Within HSE, the Sn–Mn complex (Sn_Ga–Mn_Ga) in GaN (global-minimum configuration found for each charge state) (remark: a doubtful electronic state; it may have changed its form; not checked against measurements) is found to have an E_form(ε_biax = -2%) − E_form(ε_biax = 0), (001) plane, q = +1, E_F = E_V of 350 meV.

The Y–F complex (Y_Al–F_O) in alpha-Al2O3 (global-minimum configuration found for each charge state) was studied in HSE (remark: it may have changed its form; not checked against measurements), where its E_form(ε_biax = -2%) − E_form(ε_biax = 0), (001) plane, q = -1, E_F = E_V equals 1114 meV.